Simulation summary

compound; space group; theory; result
Ca3Ge4S7; R3, #146; HSE06; calculated Eg 2.35 eV
Si2O3Se(110) surface; Ima2, #46; r2SCAN; γ_surf 1.13 J/m2
Ca4Lu2O7; R-3m; r2SCAN; bulk elastic modulus 130 GPa
Ag6SiO4(SO4); I4_1/amd, #141; HSE06; calculated Eg 0.91 eV